{"formula": "ε-trinickel nitride", "case": "S_N defect, doped with 25% sulfur", "xc": "HISS", "electronic density of states near the Fermi level (within about 0.4 eV) [states/eV per atom]": 0.286}
{"formula": "(101) tetragonal BaMgBiH surface", "sg": "P4/nmm", "case": "slab thickness = 8.4 Å", "xc": "HSE06", "film thickness t from the outermost nuclear positions [Å]": 7.978, "shortest interatomic contact [Å]": 2.575}
{"formula": "(10-10) rhombohedral Bi2AsTe surface", "sg": "R-3m", "case": "slab thickness = 6.5 Å", "xc": "PBEsol", "work function φ [eV]": 4.37}
{"formula": "hexagonal lead monosulfide", "sg": "P63/mmc", "expt.": "PbS (Fm-3m): band gap 0.4 eV (298 K)", "xc": "HSE06", "calculated max. energy gap near EF [eV]": 0.347, "calculated highest occupied to lowest unoccupied eigenvalue gap [eV]": 0.347}
{"formula": "tetragonal Sc2Pt9Zn", "sg": "P4/mmm", "case": "V_Pt⁰ defect (site 1 of 4), 24-atom supercell, elemental reference states", "xc": "MACE-MPA-0 (machine-learned potential)", "energy of formation [eV]": 1.51}
{"formula": "InGa4AlSb6", "sg": "Cm", "xc": "PET-MAD-S 1.6 (machine-learned potential)", "ΔHf [eV per atom]": -0.22}
{"formula": "(001) tetragonal Ca5Se4Te surface", "sg": "I4/m", "case": "slab thickness = 9.0 Å", "xc": "HSE06", "calculated bandgap energy [eV]": 3.06}
{"formula": "chalcopyrite silver aluminum ditelluride", "case": "Cd_Ag defect, 1-in-8 replacement", "xc": "PET-OMat-S (machine-learned potential)", "substitutional energy [eV]": 0.11}
{"formula": "(111) cubic Y6Al2C surface", "sg": "Fm-3m", "case": "slab thickness = 5.5 Å", "xc": "PET-OMat-S (machine-learned potential)", "γ_surf [J m⁻²]": 0.80}
{"formula": "triclinic In4Ga2N5As", "sg": "P1", "case": "Ga_i⁰ defect, calculated in a cell of 24 atoms", "xc": "HSE06", "remark": "doubtful: a label or description may not fit the structure that was computed", "electronic density of states near the Fermi level (within about 0.4 eV) [states/eV per atom]": 0.119}
{"formula": "tetragonal magnesium dicarbide", "sg": "P42/mnm", "case": "Ba_Mg defect, 1-in-8 replacement", "xc": "TASK", "calculated max. energy gap near EF [eV]": 2.728, "calculated highest occupied to lowest unoccupied eigenvalue gap [eV]": 2.728}
{"formula": "orthorhombic LaIrIn4", "sg": "Pmma", "xc": "PBEsol", "remark": "doubtful: the average over energy may be far from the value at the Fermi level itself, and can even change the other way", "electronic density of states near the Fermi level (within about 0.4 eV) [states/eV per atom]": 0.418}
{"formula": "monoclinic AgZn2GaSe4", "sg": "Pm", "xc": "HSE06", "calculated max. energy gap near EF [eV]": 0.546, "calculated highest occupied to lowest unoccupied eigenvalue gap [eV]": 0.546}
{"formula": "tetragonal Ru2IrCuAl2", "sg": "P4/mmm", "xc": "LDA", "remark": "doubtful: it includes the strain energy of another functional's geometry", "ΔHf [eV per atom]": -0.35}
{"formula": "hexagonal PtZn2Al", "sg": "P63/mmc", "xc": "HISS", "electronic density of states near the Fermi level (within about 0.4 eV) [states/eV per atom]": 0.187}
{"formula": "rhombohedral Ba4SiGe", "sg": "R-3m", "case": "V_Ba⁰ defect (next to 3 Ge and 1 Si), 24-atom supercell, elemental reference states", "xc": "PBEsol", "energy of formation [eV]": 1.95}
{"formula": "trigonal Ti6ZnAs2", "sg": "P31m", "case": "V_As⁰ defect, 54-atom supercell, elemental reference states", "xc": "WC", "remark": "doubtful: it includes the strain energy of another functional's geometry", "energy of formation [eV]": 4.52}
{"formula": "orthorhombic In5Ga2P5As2", "sg": "Imm2", "case": "V_Ga⁰ defect (next to 4 P), 28-atom supercell, elemental reference states", "xc": "PBEsol", "energy of formation [eV]": 4.20}
{"formula": "trigonal Hf3S2SeTe3", "sg": "P31m", "case": "Se_Te⁰ defect, calculated in a cell of 27 atoms", "xc": "r²SCAN+D3(BJ)", "average nearest-neighbor outward relaxation at the defect site [Å]": -0.031, "largest host-atom relaxation distance [Å]": 0.039}
{"formula": "(110) tetragonal Ca3Pd2Au surface", "sg": "P4/mmm", "case": "slab thickness = 9.9 Å", "xc": "r²SCAN+SOC", "work function φ [eV]": 2.95}
{"formula": "ScPt7", "sg": "Fm-3m", "xc": "r²SCAN+rVV10", "electronic density of states near the Fermi level (within about 0.4 eV) [states/eV per atom]": 0.890}
{"formula": "tetragonal TiNb4Mo5", "sg": "P4/mmm", "xc": "PBEsol", "electronic density of states near the Fermi level (within about 0.2 eV) [states/eV per atom]": 0.818}
{"formula": "Co3Ge2", "sg": "C2/m", "xc": "PBEsol", "electronic density of states near the Fermi level (within about 0.4 eV) [states/eV per atom]": 0.662}
{"formula": "rhombohedral Pt3Cu4Al", "sg": "R3m", "xc": "r2SCAN", "mean atomic volume [Å3/atom]": 13.5}
{"formula": "Ti3Ir2Ge3", "sg": "P-62m", "case": "(10-10) surface, 12.2 Å film", "xc": "r2SCAN", "calculated bandgap energy [eV]": 0.00}
{"formula": "(10-11) rhombohedral TaNiSi surface", "sg": "R-3m", "case": "slab thickness = 6.6 Å", "xc": "MS-PBEl", "work function φ [eV]": 4.61}
{"formula": "trigonal Mg3Cd2Zn3O8", "sg": "P3m1", "case": "V_Zn⁰ defect (site 2 of 3), 48-atom supercell, elemental reference states", "xc": "PBEsol+D3(BJ)", "remark": "doubtful: it includes the strain energy of another functional's geometry", "energy of formation [eV]": 6.21}
{"formula": "GaAlS3", "sg": "Pnma", "xc": "PBEsol", "mean atomic volume [Å3/atom]": 20.5}
{"formula": "MnCoP6", "sg": "C2/m", "xc": "r2SCAN", "electronic density of states near the Fermi level (within about 0.4 eV) [states/eV per atom]": 0.271, "electron spin polarization in an energy window around EF [%]": -90.21, "maximum local spin moment [μ_B]": 2.167}
{"formula": "(001) orthorhombic Ti2CrCN2 surface", "sg": "Immm", "case": "slab thickness = 13.3 Å", "xc": "HSE06", "net magnetization [μB per atom]": 0.46}
{"formula": "trigonal NaLiZnTe2", "sg": "P3m1", "case": "Hg_Na defect, 1-in-9 replacement", "xc": "LDA", "remark": "doubtful", "total spin magnetic moment of the cell [μ_B]": 0.256, "maximum local spin moment [μ_B]": 0.058}
{"formula": "triclinic TiSn3S5Se3", "sg": "P1", "xc": "OFR2", "electronic density of states near the Fermi level (within about 0.4 eV) [states/eV per atom]": 0.261}